Simulation summary

Cl-terminated Si(100)-(2×1) (one Cl per dimer atom), Ga atom (in C2H6Ga; bonded to 2 C, and to Cl of the surface) of reacted GaMe3 (split into C2H6ClGa (with Cl from the slab, with no bond to the surface) and CH3 (on Si)), adsorption density 0.85 nm⁻² by r2SCAN on r2SCAN+rVV10 geometries (remark: other products may be lower) → Bader charge of Ga (ground state) 1.32 e, Bader charge of Ga (with the core hole, counting its charge) 1.59 e, adsorbate's gain of Bader electrons with the core hole (which overstates the charge transfer) 0.30